First-principles data

[PBE+U] NaFe₂OF₅ in Imm2, no. 44: magnetic moment = 0.0 μB/atom
[DFT-r2SCAN] As8P8Te4 in P-1: mass density = 3.78 g/cm³, cohesion energy = 2.93 eV per atom
[DFT-r2SCAN] CaCu₃Ga₂Ru₂O₁₂ in C2/m, no. 12: formation energy = -1.5 eV per atom
[DFT-r2SCAN] Ba₂NiTcO₆ in P6₃mc, no. 186: cell volume per atom = 13 Å³ per atom
[DFT-r2SCAN] BaMn2Ni2As3 in Cmc21: maximum on-site magnetic moment = 3.72 Bohr magnetons, magnetization = 0.56 T, magnitude of the spin polarization at the Fermi level = 40 %, energetic preference for ferromagnetism over the lowest-lying alternative ordering = 7 meV per magnetic atom
[DD-r2SCANH] sodium carbide (Na₂C₂) in I4₁/amd, no. 141: lowest direct band-to-band transition energy minus band gap in DD-r2SCANH = 0.00 eV
[DFT-HSE06] lithium hexafluoroniobate (LiNbF₆) in R3̄, no. 148: computed lowest direct bandgap = 7.66 eV
[r2SCAN+rVV10] BaBiO₂I in C2/m, no. 12: formation energy = -2.0 eV per atom
[DFT-r2SCAN] Ti₄BeB in P4/nbm, no. 125: cell volume per atom = 14 Å³ per atom
[DFT-r2SCAN] Re₃PS₃ in P1̄, no. 2: shear modulus μ = 44 GPa, E = 107 GPa
[DFT-PBE] BePO₂F₃ in I2₁2₁2₁, no. 24: magnetic moment = 0.0 μB/atom
[DFT-r2SCAN] KAlCr₂O₈ in P3̄m1, no. 164: magnetic moment = 0.0 μB/atom
[r2SCAN+D4, averaged at 300 K] antimony trifluoride (SbF₃) in Ama2, no. 40: avg. m_h* = 2.50 m₀
[DD-r2SCANH] FLiBe (Li₂BeF₄) in P6₃, no. 173: computed bandgap = 14.1 eV
[DFT-HSE06] CaPdF₆ in R3̄, no. 148: magnetic moment = 0.0 μB/atom
[r2SCAN+U+rVV10] Ba₄Sr₃V₂O₁₁ in I4/mmm, no. 139: formation energy = -2.9 eV per atom
[r2SCAN+rVV10] germanium disulfide (GeS₂) in P4₂/nmc, no. 137: computed lowest direct bandgap = 1.73 eV
[DFT-r2SCAN] Hf₆CoGa₂ in P6̄2m, no. 189: magnetic moment = 0.0 μB/atom
[G₀W₀@r2SCAN] MgTa2S4 in Pmma, start: r²SCAN: smallest direct quasiparticle gap from G0W0 on top of r2SCAN = 1.39 eV, smallest vertical gap minus band gap by single-shot GW on r2SCAN orbitals = 0.69 eV
[r2SCANh] Ac2TiO2N2 in I4/mmm: formation energy = -2.6 eV per atom
[DFT-PBE] ZrAg2Zn in Fm-3m: formation energy = -0.1 eV per atom
[DFT-r2SCAN] CsCl-type ScRh: shear modulus μ = 65 GPa, E = 171 GPa
[HSE06, changed by as much as spin-orbit coupling changes PBE's] chalcopyrite silver aluminum telluride, gap: HSE06, wavelength: 589, thickness: 500: computed band gap with SOC = 1.95 eV; vs expt.: band gap 2.27 eV (chalcopyrite, 300 K)
[r2SCANh] V₂F₉ in P1, no. 1: magnetic moment = 0.1 μB/atom